cubic Nb6FeSn [No. 200] was studied in DFT-r2SCAN, where its formation energy equals -0.1 eV per atom. Within DFT-r2SCAN, orthorhombic Zr2NbC3 [No. 62] is found to have an electrons per atom (filled shells, Zr 4d) of 2.8, an electrons per atom (filled shells, Nb 4d) of 3.8, an electrons per atom (filled shells, C 2p) of 3.3 and a band centre from the Fermi level (filled shells, C 2p) of -3.45 eV.